Calculated properties

At the r2SCAN level, Ga$_4$ZnCo$_5$ in P4/mmm, No. 123 (remark: metallic, and in good metals electrons carry most of the heat) shows a K/G of 1.68, a speed of sound (longitudinal) of 5.62 km s⁻¹, a transverse wave speed c$_T$ of 3.24 km s⁻¹, an average sound speed v$_{avg}$ of 3.59 km s⁻¹, a T$_D$ of 471 K and a glass limit of κ$_{lat}$ of 1.3 W/(m·K). At the r2SCAN level, wolframite-type NbScO$_4$ shows a K/G of 2.61, a speed of sound (longitudinal) of 7.53 km s⁻¹, a transverse wave speed c$_T$ of 3.79 km s⁻¹, an average sound speed v$_{avg}$ of 4.25 km s⁻¹, a T$_D$ of 559 K and a glass limit of κ$_{lat}$ of 1.6 W/(m·K). At the r2SCAN level, BiAg$_2$YSe$_4$ in P2/m, No. 10 shows a K/G of 3.22, a speed of sound (longitudinal) of 3.51 km s⁻¹, a transverse wave speed c$_T$ of 1.65 km s⁻¹, an average sound speed v$_{avg}$ of 1.85 km s⁻¹, a T$_D$ of 190 K and a glass limit of κ$_{lat}$ of 0.45 W/(m·K). According to r2SCAN, ZnPbBP$_2$O$_9$ in P$\bar{1}$, No. 2 has a K/G of 2.15, a speed of sound (longitudinal) of 4.42 km s⁻¹, a transverse wave speed c$_T$ of 2.37 km s⁻¹, an average sound speed v$_{avg}$ of 2.65 km s⁻¹, a T$_D$ of 343 K and a glass limit of κ$_{lat}$ of 0.97 W/(m·K). According to r2SCAN, Pb$_3$NiZr$_5$ in P6$_3$/mcm, No. 193 (remark: metallic, and in good metals electrons carry most of the heat) has a K/G of 1.79, a speed of sound (longitudinal) of 4.43 km s⁻¹, a transverse wave speed c$_T$ of 2.51 km s⁻¹, an average sound speed v$_{avg}$ of 2.79 km s⁻¹, a T$_D$ of 298 K and a glass limit of κ$_{lat}$ of 0.67 W/(m·K). According to r2SCAN+rVV10, Sn$_4$AsTe$_2$S in P2/m, No. 10 (remark: metallic, and in good metals electrons carry most of the heat) has a K/G of 2.14, a speed of sound (longitudinal) of 3.79 km s⁻¹, a transverse wave speed c$_T$ of 2.03 km s⁻¹, an average sound speed v$_{avg}$ of 2.27 km s⁻¹, a T$_D$ of 225 K and a glass limit of κ$_{lat}$ of 0.48 W/(m·K). According to r2SCAN, PdNi$_2$Sc$_4$ in R$\bar{3}$m, No. 166 (remark: metallic, and in good metals electrons carry most of the heat) has a K/G of 2.56, a speed of sound (longitudinal) of 5.18 km s⁻¹, a transverse wave speed c$_T$ of 2.62 km s⁻¹, an average sound speed v$_{avg}$ of 2.94 km s⁻¹, a T$_D$ of 334 K and a glass limit of κ$_{lat}$ of 0.84 W/(m·K). At the r2SCAN level, Al$_6$PdY$_2$Si$_4$ in R$\bar{3}$m, No. 166 (remark: metallic, and in good metals electrons carry most of the heat) shows a K/G of 1.73, a speed of sound (longitudinal) of 6.59 km s⁻¹, a transverse wave speed c$_T$ of 3.76 km s⁻¹, an average sound speed v$_{avg}$ of 4.18 km s⁻¹, a T$_D$ of 463 K and a glass limit of κ$_{lat}$ of 1.1 W/(m·K). According to r2SCAN, BaCa2Pt2 in Cmc21 (remark: metallic, and in good metals electrons carry most of the heat) has a K/G of 2.64, a speed of sound (longitudinal) of 3.16 km s⁻¹, a transverse wave speed c$_T$ of 1.58 km s⁻¹, an average sound speed v$_{avg}$ of 1.78 km s⁻¹, a T$_D$ of 174 K and a glass limit of κ$_{lat}$ of 0.38 W/(m·K). According to r2SCAN, Be$_{13}$Pa in Fm$\bar{3}$c, No. 226 (remark: metallic, and in good metals electrons carry most of the heat) has a K/G of 0.93, a speed of sound (longitudinal) of 8.40 km s⁻¹, a transverse wave speed c$_T$ of 5.58 km s⁻¹, an average sound speed v$_{avg}$ of 6.10 km s⁻¹, a T$_D$ of 858 K and a glass limit of κ$_{lat}$ of 2.4 W/(m·K). At the r2SCAN level, GaF$_3$ in Cmcm, No. 63 shows a K/G of 1.00, a speed of sound (longitudinal) of 5.36 km s⁻¹, a transverse wave speed c$_T$ of 3.51 km s⁻¹, an average sound speed v$_{avg}$ of 3.85 km s⁻¹, a T$_D$ of 481 K and a glass limit of κ$_{lat}$ of 1.2 W/(m·K). At the r2SCAN level, NbAgO$_3$ in Pm$\bar{3}$m, No. 221 shows a K/G of 2.30, a speed of sound (longitudinal) of 7.11 km s⁻¹, a transverse wave speed c$_T$ of 3.73 km s⁻¹, an average sound speed v$_{avg}$ of 4.17 km s⁻¹, a T$_D$ of 536 K and a glass limit of κ$_{lat}$ of 1.5 W/(m·K). At the r2SCAN level, NbZrSr$_2$O$_6$ in P4/mmm, No. 123 (remark: metallic, and in good metals electrons carry most of the heat) shows a K/G of 1.93, a speed of sound (longitudinal) of 7.34 km s⁻¹, a transverse wave speed c$_T$ of 4.06 km s⁻¹, an average sound speed v$_{avg}$ of 4.52 km s⁻¹, a T$_D$ of 562 K and a glass limit of κ$_{lat}$ of 1.5 W/(m·K). According to r2SCAN, Al$_2$Pd$_7$Ca$_3$ in R$\bar{3}$m, No. 166 (remark: metallic, and in good metals electrons carry most of the heat) has a K/G of 2.46, a speed of sound (longitudinal) of 4.79 km s⁻¹, a transverse wave speed c$_T$ of 2.46 km s⁻¹, an average sound speed v$_{avg}$ of 2.76 km s⁻¹, a T$_D$ of 311 K and a glass limit of κ$_{lat}$ of 0.78 W/(m·K). At the r2SCAN+rVV10 level, Ti2IrSe6 in C2/m (remark: metallic, and in good metals electrons carry most of the heat) shows a K/G of 1.91, a speed of sound (longitudinal) of 3.19 km s⁻¹, a transverse wave speed c$_T$ of 1.77 km s⁻¹, an average sound speed v$_{avg}$ of 1.97 km s⁻¹, a T$_D$ of 210 K and a glass limit of κ$_{lat}$ of 0.48 W/(m·K). At the r2SCAN level, NiFe$_5$ in Cmmm, No. 65 (remark: metallic, and in good metals electrons carry most of the heat) shows a K/G of 2.38, a speed of sound (longitudinal) of 5.99 km s⁻¹, a transverse wave speed c$_T$ of 3.11 km s⁻¹, an average sound speed v$_{avg}$ of 3.48 km s⁻¹, a T$_D$ of 457 K and a glass limit of κ$_{lat}$ of 1.3 W/(m·K). At the r2SCAN level, Pd$_3$TaTi$_2$ in Cmmm, No. 65 (remark: metallic, and in good metals electrons carry most of the heat) shows a K/G of 2.78, a speed of sound (longitudinal) of 5.01 km s⁻¹, a transverse wave speed c$_T$ of 2.47 km s⁻¹, an average sound speed v$_{avg}$ of 2.77 km s⁻¹, a T$_D$ of 330 K and a glass limit of κ$_{lat}$ of 0.89 W/(m·K). According to r2SCAN, Rh$_4$RuTa$_5$ in P4/mmm, No. 123 (remark: metallic, and in good metals electrons carry most of the heat) has a K/G of 3.34, a speed of sound (longitudinal) of 4.90 km s⁻¹, a transverse wave speed c$_T$ of 2.26 km s⁻¹, an average sound speed v$_{avg}$ of 2.55 km s⁻¹, a T$_D$ of 303 K and a glass limit of κ$_{lat}$ of 0.84 W/(m·K). At the r2SCAN level, Mn6SiB2 in Immm (remark: metallic, and in good metals electrons carry most of the heat) shows a K/G of 1.23, a speed of sound (longitudinal) of 6.74 km s⁻¹, a transverse wave speed c$_T$ of 4.21 km s⁻¹, an average sound speed v$_{avg}$ of 4.64 km s⁻¹, a T$_D$ of 632 K and a glass limit of κ$_{lat}$ of 1.8 W/(m·K). At the r2SCAN level, Sc$_4$SiPSe$_2$ in P2/m, No. 10 (remark: metallic, and in good metals electrons carry most of the heat) shows a K/G of 1.47, a speed of sound (longitudinal) of 6.38 km s⁻¹, a transverse wave speed c$_T$ of 3.81 km s⁻¹, an average sound speed v$_{avg}$ of 4.22 km s⁻¹, a T$_D$ of 462 K and a glass limit of κ$_{lat}$ of 1.1 W/(m·K). According to r2SCAN, Al$_2$Ta$_3$TiC$_2$ in P3m1, No. 156 (remark: metallic, and in good metals electrons carry most of the heat) has a K/G of 1.47, a speed of sound (longitudinal) of 6.11 km s⁻¹, a transverse wave speed c$_T$ of 3.65 km s⁻¹, an average sound speed v$_{avg}$ of 4.04 km s⁻¹, a T$_D$ of 497 K and a glass limit of κ$_{lat}$ of 1.3 W/(m·K). At the r2SCAN+rVV10 level, Ir$_2$BaF$_{12}$ in P$\bar{1}$, No. 2 shows a K/G of 1.75, a speed of sound (longitudinal) of 2.85 km s⁻¹, a transverse wave speed c$_T$ of 1.62 km s⁻¹, an average sound speed v$_{avg}$ of 1.80 km s⁻¹, a T$_D$ of 225 K and a glass limit of κ$_{lat}$ of 0.60 W/(m·K). At the r2SCAN level, Pd$_4$SrAs$_3$ in P4/mmm, No. 123 (remark: metallic, and in good metals electrons carry most of the heat) shows a K/G of 3.18, a speed of sound (longitudinal) of 4.27 km s⁻¹, a transverse wave speed c$_T$ of 2.01 km s⁻¹, an average sound speed v$_{avg}$ of 2.26 km s⁻¹, a T$_D$ of 254 K and a glass limit of κ$_{lat}$ of 0.65 W/(m·K). At the r2SCAN level, Sn$_2$Ru$_2$La$_2$C in C2/m, No. 12 (remark: metallic, and in good metals electrons carry most of the heat) shows a K/G of 2.13, a speed of sound (longitudinal) of 4.30 km s⁻¹, a transverse wave speed c$_T$ of 2.31 km s⁻¹, an average sound speed v$_{avg}$ of 2.58 km s⁻¹, a T$_D$ of 273 K and a glass limit of κ$_{lat}$ of 0.63 W/(m·K).